α-cristobalite SiO2(101) with a single-silanol density of 4.9 nm⁻², band of the bend of OH bonded to Si (mixed with the Si-O stretch of OH bonded to Si; motion of the slab's own bonds; the higher in wavenumber of 2 such; one mode per cell) at the reacting site after the step O-HfCl3* + iPrOH → O-HfCl2(OiPr)* + HCl (earlier: HfCl4 binds at O-H and loses Cl as HCl), 1.6 nm² surface cell; DFT (PBEsol) (remark: such values missed their lab check in r2SCAN+rVV10; another conformer than in r2SCAN+rVV10; the product may have lower forms); harmonic wavenumber: 968 cm-1